## monoclinic ZrO$_2$, $\mathrm{Ta_{Zr}}$-$\mathrm{Ge_{Zr}}$, charge state -1
r2SCAN meta-GGA results
Bader charge of Zr (mean over 2 atoms 4.6 Å from the defect's centre): 2.66 e
Bader charge of Zr (mean over 2 atoms 5.2 Å from the defect's centre): 2.66 e
Bader charge of O (one atom 5.6 Å from the defect's centre): -1.36 e

## IrO2 in P42/mnm, Zr migration by the vacancy mechanism, on Ir's site, paired with a vacancy of Ir
r2SCAN meta-GGA results
remark: a structure wasn't relaxed in its final electronic state
Bader charge of Zr (at the transition state): 2.70 e
magnetic moment of Zr (at the transition state): 0 μB
relaxation volume (at the transition state): 9.4 Å³
shortest Zr-O distance (at the transition state): 2.03 Å